Relaxed structures from a DFT study of H2O2 adsorbed on Rh(111) precovered with 1.9 (EtCp) per nm²

They can include metastable forms and reference structures, such as a clean host or a free molecule. Learned potentials proposed many of the starting structures, and made any amorphous part.

A slab (C21H29O2Rh100), relaxed in rev-vdW-DF2 with the first 50 atoms held:
152
Lattice="13.4753 0 0 -6.7377 11.67 0 0 0 25" pbc="T T F"
Rh 0 1.556 6
Rh 2.695 1.556 6
Rh 5.39 1.556 6
Rh 8.085 1.556 6
Rh 10.78 1.556 6
Rh -1.347 3.89 6
Rh 1.348 3.89 6
Rh 4.043 3.89 6
Rh 6.738 3.89 6
Rh 9.433 3.89 6
Rh -2.695 6.224 6
Rh 0 6.224 6
Rh 2.695 6.224 6
Rh 5.39 6.224 6
Rh 8.085 6.224 6
Rh -4.043 8.558 6
Rh -1.347 8.558 6
Rh 1.348 8.558 6
Rh 4.043 8.558 6
Rh 6.738 8.558 6
Rh -5.39 10.892 6
Rh -2.695 10.892 6
Rh 0 10.892 6
Rh 2.695 10.892 6
Rh 5.39 10.892 6
Rh 1.348 0.778 8.2
Rh 4.043 0.778 8.2
Rh 6.738 0.778 8.2
Rh 9.433 0.778 8.2
Rh 12.128 0.778 8.2
Rh 0 3.112 8.2
Rh 2.695 3.112 8.2
Rh 5.39 3.112 8.2
Rh 8.085 3.112 8.2
Rh 10.78 3.112 8.2
Rh -1.347 5.446 8.2
Rh 1.348 5.446 8.2
Rh 4.043 5.446 8.2
Rh 6.738 5.446 8.2
Rh 9.433 5.446 8.2
Rh -2.695 7.78 8.2
Rh 0 7.78 8.2
Rh 2.695 7.78 8.2
Rh 5.39 7.78 8.2
Rh 8.085 7.78 8.2
Rh -4.043 10.114 8.2
Rh -1.347 10.114 8.2
Rh 1.348 10.114 8.2
Rh 4.043 10.114 8.2
Rh 6.738 10.114 8.2
Rh 8.078 4.677 10.346
Rh 2.696 0 10.366
Rh 8.083 0 10.378
Rh 1.354 2.34 10.361
Rh 4.052 2.346 10.387
Rh 6.747 2.324 10.364
Rh 9.421 2.326 10.371
Rh 12.126 2.331 10.364
Rh -2.692 4.667 10.364
Rh 0.006 4.661 10.374
Rh 2.698 4.666 10.372
Rh 5.379 4.664 10.377
Rh -4.045 7.022 10.372
Rh -1.339 7.004 10.355
Rh 1.36 7.005 10.367
Rh 4.029 6.997 10.374
Rh 6.727 7.014 10.38
Rh -2.708 9.329 10.374
Rh 2.696 9.345 10.363
Rh 5.398 9.325 10.374
Rh 8.083 9.334 10.371
Rh 0 9.356 10.382
Rh -6.729 11.663 10.362
Rh -1.341 11.659 10.377
Rh 4.043 11.663 10.365
Rh 2.692 1.531 12.507
Rh -0.002 1.551 12.52
Rh 5.385 1.56 12.505
Rh 10.8 1.571 12.505
Rh 6.751 3.895 12.509
Rh 9.423 3.908 12.516
Rh -2.692 6.225 12.516
Rh -0.022 6.243 12.501
Rh 5.398 6.227 12.511
Rh 8.079 6.195 12.506
Rh -1.358 8.547 12.521
Rh 1.347 8.546 12.506
Rh 4.034 8.567 12.514
Rh -2.676 10.89 12.509
Rh 5.371 10.905 12.511
Rh -1.343 3.9 12.563
Rh 1.348 3.871 12.59
Rh -5.393 10.91 12.594
Rh 2.708 10.89 12.602
Rh 8.094 1.577 12.694
Rh 4.048 3.877 12.734
Rh 2.687 6.237 12.69
Rh -4.043 8.551 12.734
Rh 6.721 8.552 12.704
Rh 0.004 10.874 12.766
C 1.83 4.141 14.634
C -5.429 10.376 14.628
C 2.247 11.224 14.635
C 8.803 1.021 14.685
C 7.396 1.313 14.738
H 12.223 2.064 14.678
C 1.944 5.61 14.678
C 3.336 5.976 14.73
C -4.248 9.492 14.707
C 6.871 9.482 14.686
C 6.667 0.028 14.782
C 3.214 3.608 14.75
O -1.512 3.972 14.835
H 10.978 4.071 14.756
C 4.123 4.726 14.754
C -4.667 8.113 14.81
C 7.325 8.12 14.752
C 0.892 10.626 14.781
H 2.908 1.486 14.948
H 1.306 8.528 14.918
H -1.227 8.691 14.872
H 8.429 5.3 15.043
H 1.124 6.239 15.03
H -2.969 6.792 15.017
H 5.897 9.822 15.044
H 9.585 1.687 15.055
H 6.975 2.239 15.132
H 3.717 6.914 15.14
H -3.293 9.85 15.097
H 1.012 3.645 15.169
H 5.133 4.683 15.17
H 6.729 7.299 15.153
H 3.078 10.773 15.194
H -5.442 11.326 15.176
H -1.074 11.618 15.204
H 4.549 2.034 15.316
C 3.486 2.298 15.442
O -1.392 2.627 15.499
C 0.763 9.305 15.501
C -3.88 7.067 15.584
C -0.647 8.83 15.809
C 8.82 5.803 15.948
H -0.632 7.862 16.331
H 1.332 9.404 16.447
H -1.19 9.55 16.442
H 9.477 5.092 16.473
H -3.513 7.546 16.512
H 7.97 6.021 16.613
C 3.122 2.347 16.933
H 2.051 2.55 17.076
H 3.354 1.387 17.419
H 3.69 3.136 17.449

A slab (C21H29O2Rh100), relaxed in rev-vdW-DF2 with the first 50 atoms held:
152
Lattice="13.4753 0 0 -6.7377 11.67 0 0 0 25" pbc="T T F"
Rh 0 1.556 6
Rh 2.695 1.556 6
Rh 5.39 1.556 6
Rh 8.085 1.556 6
Rh 10.78 1.556 6
Rh -1.347 3.89 6
Rh 1.348 3.89 6
Rh 4.043 3.89 6
Rh 6.738 3.89 6
Rh 9.433 3.89 6
Rh -2.695 6.224 6
Rh 0 6.224 6
Rh 2.695 6.224 6
Rh 5.39 6.224 6
Rh 8.085 6.224 6
Rh -4.043 8.558 6
Rh -1.347 8.558 6
Rh 1.348 8.558 6
Rh 4.043 8.558 6
Rh 6.738 8.558 6
Rh -5.39 10.892 6
Rh -2.695 10.892 6
Rh 0 10.892 6
Rh 2.695 10.892 6
Rh 5.39 10.892 6
Rh 1.348 0.778 8.2
Rh 4.043 0.778 8.2
Rh 6.738 0.778 8.2
Rh 9.433 0.778 8.2
Rh 12.128 0.778 8.2
Rh 0 3.112 8.2
Rh 2.695 3.112 8.2
Rh 5.39 3.112 8.2
Rh 8.085 3.112 8.2
Rh 10.78 3.112 8.2
Rh -1.347 5.446 8.2
Rh 1.348 5.446 8.2
Rh 4.043 5.446 8.2
Rh 6.738 5.446 8.2
Rh 9.433 5.446 8.2
Rh -2.695 7.78 8.2
Rh 0 7.78 8.2
Rh 2.695 7.78 8.2
Rh 5.39 7.78 8.2
Rh 8.085 7.78 8.2
Rh -4.043 10.114 8.2
Rh -1.347 10.114 8.2
Rh 1.348 10.114 8.2
Rh 4.043 10.114 8.2
Rh 6.738 10.114 8.2
Rh 8.078 4.677 10.347
Rh 2.696 0 10.366
Rh 8.082 0 10.378
Rh 1.354 2.34 10.361
Rh 4.052 2.346 10.387
Rh 6.746 2.324 10.365
Rh 9.421 2.326 10.371
Rh 12.126 2.331 10.365
Rh -2.693 4.666 10.364
Rh 0.006 4.661 10.374
Rh 2.698 4.665 10.372
Rh 5.379 4.663 10.377
Rh -4.046 7.024 10.371
Rh -1.34 7.003 10.355
Rh 1.36 7.005 10.367
Rh 4.029 6.996 10.374
Rh 6.726 7.014 10.38
Rh -2.708 9.33 10.372
Rh 2.696 9.345 10.363
Rh 5.397 9.326 10.374
Rh 8.083 9.335 10.371
Rh -0.001 9.356 10.382
Rh -6.729 11.663 10.363
Rh -1.341 11.659 10.377
Rh 4.043 11.663 10.366
Rh 2.692 1.53 12.508
Rh -0.002 1.551 12.521
Rh 5.385 1.559 12.505
Rh 10.8 1.571 12.506
Rh 6.752 3.896 12.512
Rh 9.421 3.909 12.519
Rh -2.691 6.225 12.512
Rh -0.022 6.243 12.501
Rh 5.398 6.227 12.51
Rh 8.081 6.193 12.505
Rh -1.358 8.547 12.521
Rh 1.348 8.546 12.505
Rh 4.034 8.567 12.514
Rh -2.675 10.889 12.509
Rh 5.372 10.905 12.511
Rh -1.344 3.901 12.562
Rh 1.348 3.871 12.589
Rh -5.393 10.91 12.598
Rh 2.708 10.89 12.602
Rh 8.094 1.577 12.693
Rh 4.047 3.876 12.734
Rh 2.687 6.236 12.69
Rh -4.042 8.549 12.727
Rh 6.72 8.551 12.7
Rh 0.004 10.873 12.767
C 1.827 4.14 14.633
C -5.424 10.372 14.634
C 2.249 11.224 14.635
C 8.803 1.021 14.683
C 7.397 1.312 14.736
H 12.22 2.081 14.68
C 1.942 5.61 14.678
C 3.334 5.973 14.731
C 7.322 8.118 14.737
C -4.244 9.486 14.71
C 6.872 9.481 14.689
C 6.669 0.027 14.782
C 3.21 3.606 14.751
O -1.516 3.988 14.831
H 10.974 4.096 14.766
C 4.12 4.722 14.755
C -4.668 8.108 14.779
C 0.894 10.626 14.783
H 2.911 1.481 14.936
H 1.303 8.526 14.922
H -1.227 8.704 14.883
H 1.122 6.239 15.029
H 9.585 1.688 15.052
H 6.975 2.239 15.129
H 3.716 6.911 15.141
H 6.741 7.289 15.15
H -3.284 9.839 15.094
H 5.9 9.823 15.05
H 1.008 3.647 15.169
H 5.131 4.678 15.17
H 9.109 6.042 15.248
H -2.878 6.994 15.225
H 3.08 10.775 15.194
H -5.436 11.321 15.184
H -1.073 11.618 15.205
H 4.545 2.035 15.324
C 3.48 2.294 15.44
O -1.398 2.647 15.499
C -3.937 7.021 15.53
C 0.765 9.307 15.505
C -0.646 8.838 15.819
H -0.634 7.87 16.342
H 1.338 9.406 16.449
H -1.183 9.561 16.454
C 3.099 2.333 16.927
H 2.025 2.529 17.058
C -4.04 7.219 17.05
H 3.331 1.372 17.411
H 8.385 7.23 17.38
H -3.582 8.173 17.354
H 3.656 3.124 17.453
H -3.524 6.407 17.583

A slab (C21H29O2Rh100), relaxed in rev-vdW-DF2 with the first 50 atoms held:
152
Lattice="13.4753 0 0 -6.7377 11.67 0 0 0 25" pbc="T T F"
Rh 0 1.556 6
Rh 2.695 1.556 6
Rh 5.39 1.556 6
Rh 8.085 1.556 6
Rh 10.78 1.556 6
Rh -1.347 3.89 6
Rh 1.348 3.89 6
Rh 4.043 3.89 6
Rh 6.738 3.89 6
Rh 9.433 3.89 6
Rh -2.695 6.224 6
Rh 0 6.224 6
Rh 2.695 6.224 6
Rh 5.39 6.224 6
Rh 8.085 6.224 6
Rh -4.043 8.558 6
Rh -1.347 8.558 6
Rh 1.348 8.558 6
Rh 4.043 8.558 6
Rh 6.738 8.558 6
Rh -5.39 10.892 6
Rh -2.695 10.892 6
Rh 0 10.892 6
Rh 2.695 10.892 6
Rh 5.39 10.892 6
Rh 1.348 0.778 8.2
Rh 4.043 0.778 8.2
Rh 6.738 0.778 8.2
Rh 9.433 0.778 8.2
Rh 12.128 0.778 8.2
Rh 0 3.112 8.2
Rh 2.695 3.112 8.2
Rh 5.39 3.112 8.2
Rh 8.085 3.112 8.2
Rh 10.78 3.112 8.2
Rh -1.347 5.446 8.2
Rh 1.348 5.446 8.2
Rh 4.043 5.446 8.2
Rh 6.738 5.446 8.2
Rh 9.433 5.446 8.2
Rh -2.695 7.78 8.2
Rh 0 7.78 8.2
Rh 2.695 7.78 8.2
Rh 5.39 7.78 8.2
Rh 8.085 7.78 8.2
Rh -4.043 10.114 8.2
Rh -1.347 10.114 8.2
Rh 1.348 10.114 8.2
Rh 4.043 10.114 8.2
Rh 6.738 10.114 8.2
Rh 2.687 0 10.353
Rh 5.392 0.024 10.378
Rh 8.091 0.008 10.368
Rh 10.79 -0.001 10.366
Rh 13.466 0.003 10.366
Rh 1.348 2.343 10.368
Rh 4.054 2.332 10.367
Rh 6.735 2.337 10.376
Rh 9.427 2.331 10.365
Rh -1.349 2.352 10.385
Rh -2.688 4.653 10.375
Rh -0.001 4.666 10.375
Rh 2.696 4.664 10.372
Rh 5.399 4.67 10.377
Rh 8.076 4.663 10.375
Rh -4.037 6.993 10.357
Rh -1.332 6.989 10.366
Rh 1.341 6.996 10.363
Rh 4.037 7.009 10.379
Rh 6.733 7.011 10.363
Rh -2.69 9.337 10.351
Rh 0.006 9.342 10.353
Rh 2.714 9.326 10.379
Rh 5.388 9.334 10.377
Rh 8.07 9.329 10.367
Rh 0 1.533 12.514
Rh 2.689 1.543 12.514
Rh 10.768 1.552 12.522
Rh 4.018 3.894 12.508
Rh 9.445 3.899 12.508
Rh -2.715 6.239 12.508
Rh 2.704 6.236 12.508
Rh 5.388 6.216 12.503
Rh 8.1 6.234 12.512
Rh -4.028 8.556 12.516
Rh -1.351 8.572 12.513
Rh 1.334 8.564 12.516
Rh -5.365 10.902 12.509
Rh -2.711 10.881 12.522
Rh -0.01 10.866 12.508
Rh 2.678 10.904 12.509
Rh 8.084 1.545 12.609
Rh 1.347 3.867 12.605
Rh 5.39 10.902 12.617
Rh 5.379 1.539 12.741
Rh 6.742 3.909 12.685
Rh 0.006 6.241 12.669
Rh 6.758 8.555 12.674
Rh -1.358 3.88 12.758
Rh 4.022 8.567 12.757
C 7.579 1.863 14.64
C 0.843 4.157 14.635
C 5.447 10.285 14.641
C 7.433 3.335 14.68
C 6.032 3.66 14.719
C 0.763 5.63 14.661
C -0.616 6.03 14.719
H -3.807 7.351 14.662
C 6.186 8.032 14.709
C 6.631 9.399 14.676
C 6.206 1.297 14.77
C 5.272 2.394 14.755
C -0.556 3.661 14.785
C -1.434 4.803 14.762
C 4.71 8.036 14.758
C 4.253 9.404 14.781
H 10.7 1.805 14.864
H 1.485 8.551 14.896
H -0.225 10.841 14.887
H -2.763 11.177 14.86
H 8.222 3.999 15.04
H 1.596 6.249 14.996
H 7.607 9.734 15.035
H 2.623 10.792 14.974
H -0.274 1.553 15.075
H 5.621 4.593 15.11
H -0.986 6.975 15.12
H 6.782 7.192 15.07
H 8.388 1.395 15.216
H 4.259 2.339 15.158
H 1.641 3.654 15.198
H -2.443 4.814 15.175
H 4.149 7.194 15.168
H 5.47 11.218 15.215
C 3.048 9.927 15.529
C -0.722 11.647 15.477
C -0.801 2.396 15.571
O -3.601 7.364 15.646
C 11.216 2.038 15.82
C 1.948 8.923 15.834
C -2.154 11.238 15.786
O 9.063 6.232 16.123
H 10.67 2.866 16.298
H -2.188 10.247 16.261
H 6.594 0.036 16.422
H 2.331 8.056 16.394
H 1.149 9.385 16.432
H 4.088 0.292 16.454
H 11.131 1.155 16.471
H -0.289 2.531 16.546
H 3.428 10.35 16.481
H 8.464 6.704 16.734

A slab (C21H29O2Rh100), relaxed in rev-vdW-DF2 with the first 50 atoms held:
152
Lattice="13.4753 0 0 -6.7377 11.67 0 0 0 25" pbc="T T F"
Rh 0 1.556 6
Rh 2.695 1.556 6
Rh 5.39 1.556 6
Rh 8.085 1.556 6
Rh 10.78 1.556 6
Rh -1.347 3.89 6
Rh 1.348 3.89 6
Rh 4.043 3.89 6
Rh 6.738 3.89 6
Rh 9.433 3.89 6
Rh -2.695 6.224 6
Rh 0 6.224 6
Rh 2.695 6.224 6
Rh 5.39 6.224 6
Rh 8.085 6.224 6
Rh -4.043 8.558 6
Rh -1.347 8.558 6
Rh 1.348 8.558 6
Rh 4.043 8.558 6
Rh 6.738 8.558 6
Rh -5.39 10.892 6
Rh -2.695 10.892 6
Rh 0 10.892 6
Rh 2.695 10.892 6
Rh 5.39 10.892 6
Rh 1.348 0.778 8.2
Rh 4.043 0.778 8.2
Rh 6.738 0.778 8.2
Rh 9.433 0.778 8.2
Rh 12.128 0.778 8.2
Rh 0 3.112 8.2
Rh 2.695 3.112 8.2
Rh 5.39 3.112 8.2
Rh 8.085 3.112 8.2
Rh 10.78 3.112 8.2
Rh -1.347 5.446 8.2
Rh 1.348 5.446 8.2
Rh 4.043 5.446 8.2
Rh 6.738 5.446 8.2
Rh 9.433 5.446 8.2
Rh -2.695 7.78 8.2
Rh 0 7.78 8.2
Rh 2.695 7.78 8.2
Rh 5.39 7.78 8.2
Rh 8.085 7.78 8.2
Rh -4.043 10.114 8.2
Rh -1.347 10.114 8.2
Rh 1.348 10.114 8.2
Rh 4.043 10.114 8.2
Rh 6.738 10.114 8.2
Rh -6.736 11.665 10.346
Rh 2.7 0.006 10.354
Rh 1.353 2.345 10.358
Rh 4.053 2.346 10.375
Rh 6.747 2.331 10.36
Rh 9.426 2.332 10.364
Rh 12.123 2.335 10.36
Rh -2.693 4.67 10.368
Rh 0.007 4.665 10.377
Rh 2.697 4.67 10.372
Rh 5.379 4.667 10.379
Rh 8.078 4.674 10.353
Rh -1.34 7.007 10.356
Rh 1.366 7.007 10.377
Rh 4.03 6.997 10.373
Rh 6.734 7 10.375
Rh 9.424 7.01 10.37
Rh -2.71 9.329 10.375
Rh 2.697 9.349 10.368
Rh 5.401 9.32 10.38
Rh 8.081 9.321 10.38
Rh -0.002 9.353 10.378
Rh -1.329 11.66 10.378
Rh 1.35 11.668 10.378
Rh 4.033 11.659 10.369
Rh 0.002 1.547 12.518
Rh 2.693 1.531 12.508
Rh 5.383 1.566 12.504
Rh 10.805 1.567 12.504
Rh 6.756 3.886 12.51
Rh 9.422 3.898 12.519
Rh -2.679 6.221 12.513
Rh 5.384 6.227 12.505
Rh -0.026 6.252 12.505
Rh -1.356 8.566 12.517
Rh 1.344 8.555 12.506
Rh 4.039 8.563 12.511
Rh -5.388 10.933 12.509
Rh -2.692 10.892 12.515
Rh 5.399 10.898 12.505
Rh 8.096 1.578 12.611
Rh -1.346 3.895 12.561
Rh 1.34 3.882 12.586
Rh 8.086 6.21 12.58
Rh 4.052 3.882 12.695
Rh 2.677 6.235 12.736
Rh -4.033 8.574 12.715
Rh 6.716 8.569 12.722
Rh 2.716 10.893 12.687
Rh -0.008 10.908 12.766
C 8.183 1.002 14.642
C 1.813 4.135 14.632
C 8.084 6.743 14.625
C 9.353 0.097 14.681
H -1.068 2.072 14.677
C 3.168 3.552 14.682
H 10.908 3.864 14.733
C 4.137 4.614 14.734
C 1.983 5.605 14.747
C 6.889 7.608 14.695
C -4.23 7.655 14.699
C -4.705 9.009 14.742
C 2.148 10.408 14.728
C 6.98 0.141 14.789
C 3.394 5.892 14.759
C 7.286 8.992 14.774
C 0.671 10.436 14.779
H 5.381 1.559 14.935
O -1.582 3.921 14.853
H -0.038 6.35 14.907
H -2.437 10.931 14.862
H 10.328 0.427 15.046
H 3.343 2.537 15.044
H 5.145 4.513 15.143
H 5.932 7.243 15.074
H -3.255 7.33 15.069
H 2.728 9.568 15.116
H 8.222 1.947 15.198
H 0.992 3.64 15.164
H 8.102 5.786 15.158
H 3.809 6.804 15.197
H 0.091 9.613 15.2
H -4.147 9.84 15.17
H 6.823 11.052 15.163
H 1.226 7.523 15.316
H 5.44 9.955 15.285
C 0.943 6.463 15.419
C 5.779 0.696 15.513
O -1.273 2.608 15.502
C 6.515 10.052 15.521
C -2.074 11.378 15.809
H 3.812 0.205 16.298
H 6.152 1.132 16.462
H -1.733 10.557 16.46
C 0.77 6.096 16.901
H 0.407 5.065 17.014
C 6.734 9.951 17.038
H -5.678 10.071 17.295
H 1.724 6.189 17.442
H 0.039 6.766 17.379
H 6.403 8.974 17.422
H 6.169 10.736 17.563
